Calculated properties

In0.5Al0.125Ga0.375As/In0.25Al0.75As0.8125Sb0.1875 on InP(001)
functional: HSE06+SOC
conduction band lineup (In0.25Al0.75As0.8125Sb0.1875 measured from In0.5Al0.125Ga0.375As): 0.742 eV
valence band lineup (In0.5Al0.125Ga0.375As measured from In0.25Al0.75As0.8125Sb0.1875): 0.0852 eV
calculated band gap E_g of In0.5Al0.125Ga0.375As: 0.825 eV
calculated band gap E_g of In0.25Al0.75As0.8125Sb0.1875: 1.65 eV

MoTe2(0001) [P63/mmc]/RbHoSe2(0001) [R-3m] junction
functional: r²SCAN+rVV10
work per unit area to separate the interface into two free surfaces: 0.257 J m⁻²
shortest distance across the interface: 3.61 Å
interface dipole: 2.42 eV